transition-state theory on optB88-vdW//r2SCAN+rVV10 gives the reaction [CHO2]* + MoCl5 → Cl* + [CHO2]MoCl4 at a full inhibitor layer of HCOOH (bound by HCOOH + NH2* → CHO2* + NH3; 4.3 per nm²) on a-Si3N4 with an areal density of 4.3 per nm² for NH2 and 4.3 per nm² for NH (1.16 nm² cell, gas at 10 Pa) (remark: not checked against measurements; its edge-sharing tetrahedra may be unusually reactive; one patch of a glass that a learned potential made; the slab has a lower form; with estimated vibrations) a decadic logarithm of the rate coefficient in s⁻¹ for reaction out of the adsorbed state at 400 °C of -3.5.